DFT results

According to LDA, Ba2PtAl2(11-20) surface (R-3m) (8.6 Å thin film) (remark: doubtful: it includes the strain energy of another functional's geometry) has an E_surf of 0.92 J/m². At the r²SCAN level, a (10-11)-oriented slab of PtAg2 (~11 Å slab cut parallel to {511} of the cubic parent structure, with Pd occupying the outermost Ag sites) shows a work function of 5.01 eV. At the r²SCAN level, ScCuOS (P4/nmm) shows a bulk modulus K of 109 GPa. According to GGA-PBEsol, an As dopant on a Se site (site 2 of 3) in ordered ZnS0.4Se0.6 (Cm) (1 out of 9) has an energy of substitution of 1.97 eV. At the r²SCAN level, Sc5RhAg4(101) surface (P4/mmm) (6.5 Å thin film) shows a work function of 3.33 eV. At the r2SCAN+SOC level, Y2CuGa(110) surface (Fm-3m) (4.9 Å thin film) (remark: doubtful) shows a work function of 3.48 eV. At the LDA level, a 2D form of chromium(III) chloride shows a conduction band minimum below the vacuum level of 5.02 eV. According to GGA-PBEsol, Ga2Ge2O7 (C2/c) has a ΔE_f of -1.82 eV atom⁻¹. According to HSE, the (11-20) surface of UB2 (P6/mmm) (10.7 Å film) has an electronic density of states near the Fermi level (within about 0.2 eV) of 0.507 states/eV per atom. According to r2SCAN+D3(BJ), Zr3PTe14 (Cm) (dopant pair: middle) has a minimum P–P separation of 3.787 Å. At the r2SCAN+SOC level, a Bi dopant on a Sb site (4-fold site) in La2Pd4AuSb3 (C222) (1 out of 9) shows an electronic density of states near the Fermi level (within about 0.4 eV) of 0.433 states/eV per atom. At the r²SCAN level, V2RuIrRh8 (C2/m) shows a calculated VBM–CBM gap of 0.00 eV. According to r2SCAN+rVV10, a 2D form of Sc2STe2 (Cm) (2L) (remark: doubtful) has a conduction band minimum below the vacuum level of 4.99 eV. According to GGA-PBEsol, Ag2AlTe3 (Cc) has a bulk modulus K of 50 GPa. According to GGA-PBEsol, the (100) surface of Sr4Au2N (I4/mmm) (5.1 Å film) has a mean nearest-neighbor separation of 2.673 Å, a slab thickness between the outermost nuclei of 2.938 Å and a min. internuclear distance of 2.411 Å. At the vdW-DF-cx level, a Co dopant on a Pd site in δ-Pd2Al3 (P-3m1) (1 out of 18) (remark: doubtful: it includes the strain energy of another functional's geometry) shows an energy of substitution of 0.62 eV.